DFT-PBEsol run on tetragonal Lu1 O8 Si2 Ta1 (space group I-4m2, No. 119) (remark: without LO-TO splitting) finished: highest-frequency Γ mode without LO–TO splitting = 1048 cm⁻¹
PBEsol+U run on MoRuIrO6 (space group P3m1), +1% biaxial strain in the (0001) plane, other dimensions held finished: magnetic moment = 0.2 μB per atom
DFT-HSE06 run on tetragonal Ag1 Cu1 In2 S4 (space group I-4, No. 82) finished: volume per atom = 23 Å³ per atom
DFT-HSE06 run on orthorhombic Ag1 Ir1 Pt2 (space group Pmmm, No. 47), in the unit cell of IrPt2Cu finished: minimum optical phonon frequency ω_min at the Γ point (imaginary modes negative) = 111.1 cm⁻¹
DFT-PBEsol run on tetragonal ordered Hf0.5Zr1.5Pd (space group P4mm, No. 99), P = 4 GPa (remark: without LO-TO splitting) finished: highest-frequency Γ mode without LO–TO splitting = 234 cm⁻¹
DFT-r2SCAN run on Fr2AsCl5 (space group I4mm), -0.75% biaxial strain in the (001) plane finished: ε(0) = 7
DFT-r2SCAN run on tetragonal Al2 Co1 Fe1 Mn2 (space group I4/mmm, No. 139) finished: crystal density = 5.976 g/cm³, average nearest-neighbor distance = 2.516 Å, a-axis lattice constant = 4.153 Å, cell length c = 17.96 Å, mean Co–neighbor distance (8 nearest neighbors) = 2.530 Å, mean Mn–neighbor distance (8 nearest neighbors) = 2.577 Å
DFT-r2SCAN run on Ta2O5 (space group Pbam) finished: theoretical band-gap energy = 3.6 eV [measured: Ta2O5 (phase not stated): band gap 4.1 eV (approximate value)]
HSE12 run on monoclinic Ag4 Ca3 Sr3 Zn2 (space group C2/m, No. 12) finished: density of states within about 0.4 eV of the Fermi energy = 0.626 states/eV per atom, mixing energy relative to Ca3Ag2Zn and Sr3Ag2Zn in the Cmmm structure = 15.66 meV per atom
LAK run on hexagonal Al1 C2 Mo2 V1 (space group P63/mmc, No. 194), in the unit cell of TiMo2AlC2 finished: density of states within about 0.4 eV of the Fermi energy = 0.610 states/eV per atom
GFN1-xTB (tight binding) run on rhombohedral Al3 In1 P3 Sb1 (space group R3m, No. 160) (remark: without LO-TO splitting) finished: highest-frequency Γ mode without LO–TO splitting = 455 cm⁻¹
DFT-r2SCAN run on NaCdAsO4 (space group I-4) finished: theoretical lowest direct band-gap energy E_dir = 3.291 eV
DFT-HSE06 run on monoclinic Al3 As3 Ga2 Sb2 (space group Cm, No. 8) finished: shortest Ga–neighbor distance in the first coordination shell = 2.458 Å, maximum first-shell bond length around gallium = 2.631 Å
DD-r2SCANH run on cubic Br6 Hf1 Rb2 (space group Fm-3m, No. 225) finished: theoretical lowest direct band-gap energy E_dir = 5.851 eV
DFT-PBEsol run on orthorhombic Hf1 Ta1 Zn1 (space group Fmmm, No. 69) finished: bulk modulus K = 155 GPa
DFT-r2SCAN run on cubic As1 Rh1 Te1 (space group P213, No. 198) (remark: doubtful) finished: ε(0) = 27